chromium metal, slab model of the (001) surface, roughly 10 Å in thickness, outermost Cr sites occupied by Mn
functional: DFT (r2SCAN)
remark: doubtful
D(E) averaged from about 0.2 eV below to about 0.2 eV above EF: 0.288 states/eV per atom
spin polarisation in the vicinity of the Fermi level: 34.22 %
maximum site-projected spin moment: 3.751 Bohr magnetons

NdRh2Si2 in I4/mmm, (100) surface, 8.1 Å film
functional: optB88-vdW
remark: doubtful
D(E) averaged from about 0.2 eV below to about 0.2 eV above EF: 0.622 states/eV per atom